First-principles data

DFT-r2SCAN run on Sc2GaAlO6 in R-3 finished: formation energy = -3.21 eV per atom
DFT-r2SCAN run on Hf2TiGe2 in P4/mbm, No. 127 finished: formation energy = -0.75 eV per atom
MACE-MPA-0 (machine-learned potential) run on LaNi2Al5 in Immm, No. 71 finished: formation energy = -0.61 eV per atom
PET-MAD-S 1.6 (machine-learned potential) run on MgPb2SnSe4 in C2/m, No. 12 finished: formation energy = -0.78 eV per atom
r2SCAN+SOC run on Pd8Cu2In in C2/m, No. 12 (remark: doubtful: it includes the strain energy of another functional's geometry) finished: formation energy = -0.23 eV per atom
vdW-DF-cx run on Sc2TaBC in C2, No. 5 (remark: doubtful: it includes the strain energy of another functional's geometry) finished: formation energy = -0.45 eV per atom
r2SCAN+SOC run on Sc5RhAu4 in P4/mmm, No. 123 (remark: doubtful: it includes the strain energy of another functional's geometry) finished: formation energy = -0.93 eV per atom
DFT-PBEsol run on BaIrRhP2 in I-4m2, No. 119 finished: formation energy = -0.97 eV per atom